Computed values

Compound; Symmetry; Method; Density of electronic states g(E) within roughly 0.2 eV on either side of the Fermi level [states/eV per atom]; Average Fermi velocity [10⁵ m/s]; Directionally averaged bare plasma frequency [eV]; Intraband plasma frequency ωp (E ∥ ab) [eV]; Intraband plasma frequency ωp (E ∥ c) [eV]; Bulk resistivity × MFP, directional mean [10⁻¹⁶ Ω m²]
LaPt; P63/mmc; PBEsol; 0.553; 5.516; 4.587; 3.963; 5.633; 14.70